* α-cristobalite SiO2(101), θ(F) = 4.9 nm⁻², ligand transfer F* + BCl3 → Cl* + BFCl2, which hands Cl to a top Si atom (originally bonded to 3 O and 1 F), 1.63 nm² surface cell: transition-state theory on ωB97M-V//r²SCAN+rVV10 (remark: r2SCAN+rVV10 missed its lab check on barriers) log10 of the rate per vacant site in s⁻¹ for barrier crossing from the gas phase, 1 Torr and 150 °C -12.6, log10 of the rate per vacant site in s⁻¹ for barrier crossing from the gas phase, 1 Torr and 250 °C -10.0, log10 of the rate per vacant site in s⁻¹ for barrier crossing from the gas phase, 1 Torr and 350 °C -8.2, log10 k (k in s⁻¹) at 150 °C, starting from the adsorbed state -5.5, log10 k (k in s⁻¹) at 250 °C, starting from the adsorbed state -2.3, log10 k (k in s⁻¹) at 350 °C, starting from the adsorbed state -0.2
* amorphous indium gallium zinc oxide with an atomic ratio of In:Ga:Zn = 3:1:1, In atom (neighbours O at 2.07, 2.16, 2.17 and 2.19 Å; H at 1.85 Å; nearest metal In at 3.13 Å; 1.85 Å from the defect) at an O vacancy holding two H (charge 0; as two H on metals; the missing O was bonded to 3 In; nearest metals In at 2.0 Å, In at 2.2 Å, In at 2.5 Å, Zn at 2.6 Å and In at 3.6 Å): r2SCAN (remark: such values missed their lab check, which had only other elements; a learned potential made the glass) ¹¹⁵In quadrupolar coupling constant C_Q 174 MHz, EFG tensor asymmetry 0.88
* fcc Cu(111) under a thin melt-quenched Ti layer, layer of 26 atoms per nm², mean of 2 samples, 89 Å² surface cell: LAK + Boltzmann transport (remark: the same calculation in r2SCAN missed its lab check; a learned potential made the layer; so thin a layer can crystallize, which makes the result depend on the cell; a lower electronic state was found but not used) diffuse scattering fraction 1 - p (0 for specular scattering) 0.743, (ρ_film − ρ0)·t/2 for a thick film with two identical surfaces 8.72 μΩ cm nm
* H_i near the m-HfO2(001)/a-SiO2 interface, depth of 0.5 Å in amorphous SiO2 from interface 2, 1 O neighbor(s) in charge state +1, 2 Hf neighbor(s) in charge state -1: TASK (remark: one site in one model; the H stays a proton, with its electrons on the stack's own atoms; the same calculation in HSE06 missed its lab check) effective electron correlation energy, U_eff, of the defect in charge state 0 -2.06 eV
* t-ZrO2 (110) slab in vacuum (P42/nmc, 6 cation layers), Miller indices referred to a 3.6 × 3.6 × 5.2 Å cell, 2×1 surface cell, clean surfaces, symmetry-constrained: r²SCAN+rVV10 (remark: not checked against measurements; keeps its phase only while its symmetry is held) surface energy σ (mean of both faces) 2.03 J m-2, energy with respect to the bulk monoclinic (P21/c) phase 618.5 meV per cation, energy relative to the most stable structure found for this film 104 meV per cation, abs(E_vac(top face) − E_vac(bottom face)) 0.00 eV
* rutile magnesium fluoride, substitutional P impurity at the Mg site (PMg): DD-RSH-CAM (remark: the host's gap may be too wide) transition level ε(+3/+1) measured from the VBM 7.53 eV, transition level ε(+3/+1) measured down from the CBM 6.67 eV, transition level ε(+1/0) measured from the VBM 9.98 eV, transition level ε(+1/0) measured down from the CBM 4.23 eV, transition level ε(0/-1) measured from the VBM 10.42 eV, transition level ε(0/-1) measured down from the CBM 3.78 eV
* gas-phase EI fragmentation pathway LaO(OH) + e⁻ → La(OH) + O⁺ + 2e⁻: PBE0-D3(BJ)//ωB97X-D3(BJ) (remark: not checked against measurements) thermodynamic energy threshold E_thr at 0 K 20.90 eV
* Ge–Si bond oxidation in GeH(SiH3)(OH)-SiH3 (SiGe cluster model) by aqueous H2O2, 3 extra explicit H2O, [etchant] = 1 M, multistep oxidation pathway: ωB97M-V/SMD//B3LYP-D4 (remark: this method missed its lab check; the change with temperature is unreliable; ωB97M-V's barriers for Ge and SiGe are far above those from measured etch rates) overall free-energy barrier ΔG‡ (80 °C, largest climb from the reactants or any earlier minimum) 97.6 kJ mol⁻¹, log10 of the Eyring rate constant per bond (s⁻¹) at 80 °C and 1 M etchant -1.6